- noncrystalline HfO2 having OH at an areal density of 6.7 per nm², plus the surface species produced by Ru(dmbd)(CO)3 → Ru(dmbd)(CO)2* + CO, reaction Ru(dmbd)(CO)2* + H2 → Ru(dmbd)(CO)2(H2) (which leaves the surface), A = 1.19 nm², P = 10 Pa: transition-state theory on r²SCAN+rVV10 (remark: not checked against measurements; one patch of a glass that a learned potential made; the precursor's own reaction is doubtful) lg(k_des/s⁻¹) for gaseous product desorption, T = 250 °C 10.7, log10 of the reactive sticking coefficient at 250 °C -7.8
- amorphous WO3 with 4.1 OH per nm² (a model of tungsten's native oxide), carrying the product of O-H* + Ru(cymene)(chd) → O-Ru(chd)(cymene·H)*, reaction Ru(chd)(cymene·H)* + H2 → RuH(chd)* + cymene·H2 (with further changes of bonds), 1.46 nm² cell: r²SCAN+rVV10 (remark: one patch of a glass that a learned potential made; other bonds change too) length of the new Ru-H bond in the product 1.76 Å
- Si0.5Ge0.5(100) surface in which each Si–Ge dimer has OH on Si and H on Ge, with the OH alternating between the two sides of the row, reaction MoO2Cl2 → MoOCl2(H)* + O* (in which the surface's Si-Ge bond parts, with what it took from the surface in brackets, with further changes of bonds), slab cell with a surface area of 1.22 nm²: optB88-vdW//r²SCAN+rVV10 (remark: not checked against measurements; one random arrangement of the alloy; other bonds change too) reaction energy to the adsorbed products, relative to the separated reactants -1.54 eV
- Al2O3 (amorphous, 7.2 surface F per nm²), tetrakis(dimethylamido)hafnium adsorbed on a full inhibitor layer of aniline (bound by aniline → aniline*; 0.9 per nm²), slab cell with a surface area of 1.11 nm²: rev-vdW-DF2//r²SCAN+rVV10 (remark: not checked against measurements; one patch of a glass that a learned potential made; the slab has a lower form) adsorption energy for molecular (undissociated) adsorption, negative if favourable -1.23 eV
- bare (111) face of copper, reaction HfCp(NMe2)3 → Hf(C5H5)(NMe2)2* + NMe2* (HfCp(NMe2)3 = (cyclopentadienyl)tris(dimethylamido)hafnium) at a full inhibitor layer of octylphosphonic acid (bound by OctPO3H2 → PC8H18O3* + ½ H2; 5.4 per nm²), less one molecule per cell,, A = 1.48 nm², P = 10 Pa: transition-state theory on optB88-vdW//r²SCAN+rVV10 (remark: not checked against measurements; a surface atom is drawn up, over an unknown barrier; from a constrained structure, not a true saddle; the inhibitors move aside, over an unknown barrier; the reference layer relaxed to a lower form; with estimated vibrations) log10(k/s⁻¹) from the adsorbed state at 250 °C -33.5
- bare (110) face of tungsten, reaction C6H5* + H2O → C6H6 + OH* at a full inhibitor layer of C6H6 (bound by C6H6 → C6H5* + ½ H2; 2.7 per nm²), slab cell with a surface area of 1.48 nm²: r²SCAN+rVV10 (remark: this method missed its lab check on layers' densities and losses) transition-state level, with the zero of energy at the separated reactants -0.29 eV, reaction energy to the adsorbed products, relative to the separated reactants -0.86 eV, reaction energy including product desorption, relative to the separated reactants 0.58 eV, product desorption energy 1.45 eV
- a-Ta2O5 with a surface OH coverage of 4.7 per nm², reaction [C4H10O3P]* + Ru(tmm)(CO)3 → [C4H10O3P]Ru(tmm)(CO)2* + CO (Ru(tmm)(CO)3 = tricarbonyl(trimethylenemethane)ruthenium) at a full inhibitor layer of butylphosphonic acid (bound by BuPO3H2 + OH* → PC4H10O3* + H2O; 4.7 per nm²), A = 1.27 nm², P = 10 Pa: transition-state theory on r²SCAN+rVV10 (remark: not checked against measurements; one patch of a glass that a learned potential made; the separated products may be too high; the slab has a lower form; with estimated vibrations) Arrhenius activation energy for desorption of the gaseous product at 250 °C 0.10 eV, log10(ν_des / s⁻¹) of the gaseous product at 250 °C 12.6, lg(k_des/s⁻¹) for gaseous product desorption, T = 250 °C 11.6
- bare (0001) face of cobalt, reaction Ru(cymene)(chd) → Ru(cymene)* + chd* (Ru(cymene)(chd) = (1,3-cyclohexadiene)(p-cymene)ruthenium), A = 1.47 nm², P = 10 Pa: transition-state theory on rev-vdW-DF2//r²SCAN+rVV10 (remark: this method missed its lab check on sticking probabilities; a lower, reacted state exists) Arrhenius E_a of the reaction from the adsorbed state at 250 °C 0.96 eV, log10(k/s⁻¹) from the adsorbed state at 250 °C 4.6, log10 of the reverse rate constant in s⁻¹ at 250 °C -10.6, log10 of the reactive sticking coefficient at 250 °C -2.9
- amorphous SiO2 with 4.1 OH per nm², reaction O-[C3H9Si]* + LaCp3 → O-La(C5H5)2* + [C3H9Si]C5H5 (LaCp3 = tris(cyclopentadienyl)lanthanum) at a full inhibitor layer of (dimethylamino)trimethylsilane (bound by SiMe3(NMe2) + H* → SiC3H9* + C2H7N; 2.8 per nm²), less one molecule per cell,, 1.45 nm² cell, gas at 10 Pa: transition-state theory on HSE06-D3(BJ)//r²SCAN+rVV10 (remark: not checked against measurements; one patch of a glass that a learned potential made; the slab has a lower form; with estimated vibrations) log10(k/s⁻¹) from the adsorbed state at 250 °C -19.7
- bare Ru(0001), reaction [C4H9S]* + HfCp2Me2 → Me* + [C4H9S]Hf(C5H5)2Me (HfCp2Me2 = bis(cyclopentadienyl)dimethylhafnium) at a full inhibitor layer of butanethiol (bound by BuSH → C4H9S* + ½ H2; 5.7 per nm²), 1.57 nm² cell, gas at 10 Pa: transition-state theory on optB88-vdW//r²SCAN+rVV10 (remark: not checked against measurements; an inhibitor lifts off the surface, over an unknown barrier; from a constrained structure, not a true saddle; with estimated vibrations) log10(k/s⁻¹) from the adsorbed state at 250 °C -53.4
- hydroxylated rutile SnO2(110), with 4.7 terminal OH and 4.7 bridging OH per nm², RuO4 adsorbed, 1.29 nm² cell: transition-state theory on optB88-vdW//r²SCAN+rVV10 (remark: not checked against measurements; sensitive to the slab's thickness) Arrhenius desorption activation energy of the intact molecule at 250 °C 0.38 eV, common logarithm of k_des in s⁻¹ for the molecularly adsorbed species leaving intact at 150 °C 10.8, common logarithm of k_des in s⁻¹ for the molecularly adsorbed species leaving intact at 250 °C 11.7, common logarithm of k_des in s⁻¹ for the molecularly adsorbed species leaving intact at 350 °C 12.3, common logarithm of k_des in s⁻¹ for the molecularly adsorbed species leaving intact at 450 °C 12.6
- bare Pt(111), (2,4-dimethylpentadienyl)(ethylcyclopentadienyl)ruthenium adsorbed, 1.07 nm² cell: rev-vdW-DF2//r²SCAN+rVV10 (remark: this method missed its lab check on desorption; its electronic state is in doubt; the adsorbed molecule has a nearly broken bond) adsorption energy for molecular (undissociated) adsorption, negative if favourable -2.54 eV
- TiN(100) (clean surface), reaction Ru(tmm)(CO)3 → Ru(tmm)(CO)2* + CO* (Ru(tmm)(CO)3 = tricarbonyl(trimethylenemethane)ruthenium) at a full inhibitor layer of 1,3-dimethylimidazol-2-ylidene (bound by IMe → C5H7N2* + ½ H2; 3.4 per nm²), A = 1.78 nm², P = 10 Pa: transition-state theory on optB88-vdW//r²SCAN+rVV10 (remark: not checked against measurements; an unconfirmed saddle; its electronic state is in doubt; with estimated vibrations) Arrhenius E_a of the reaction from the adsorbed state at 250 °C 1.06 eV, log10(k/s⁻¹) from the adsorbed state at 250 °C 1.1, log10(r_fwd / s⁻¹) per site at 250 °C, reverse reaction neglected -4.9
- NiAl(110) (clean surface), reaction [C6H6N]* + Ru(EtCp)2 → EtCp* + [C6H6N]Ru(EtCp) (Ru(EtCp)2 = bis(ethylcyclopentadienyl)ruthenium) at a full inhibitor layer of aniline (bound by aniline → C6H6N* + ½ H2; 4.3 per nm²), slab cell with a surface area of 0.92 nm²: rev-vdW-DF2//r²SCAN+rVV10 (remark: not checked against measurements; a structure isn't fully relaxed; a surface atom is drawn up, over an unknown barrier; from a constrained structure, not a true saddle) transition-state level, with the zero of energy at the separated reactants 4.59 eV, activation barrier relative to the adsorbed state 5.29 eV
- AlN(0001), with NH2 on three in four of the top Al atoms and NH3 on the rest, carrying the product of N-H* + RuCp2 → N-Ru(C5H5)* + CpH, reaction Ru(C5H5)* + H2 → RuH* + CpH, slab cell with a surface area of 1.00 nm²: r²SCAN+rVV10 (remark: not checked against measurements; a structure isn't fully relaxed; the polar slab has an unscreened field; the reference surface relaxed to a lower form) reaction energy including product desorption, relative to the separated reactants 3.30 eV, product desorption energy 2.34 eV
- amorphous Si3N4, surface groups: 4.3 NH2/nm² + 4.3 NH/nm², reaction N-H* + Ru(dmpd)2 → N-Ru(dmpd)* + Hdmpd (Ru(dmpd)2 = bis(2,4-dimethylpentadienyl)ruthenium), slab cell with a surface area of 1.16 nm²: ωB97M-V//r²SCAN+rVV10 (remark: not checked against measurements; its edge-sharing tetrahedra may be unusually reactive; one patch of a glass that a learned potential made; the slab has a lower form) overall energy change from isolated reactants to isolated products (with annealing of the surface) 0.59 eV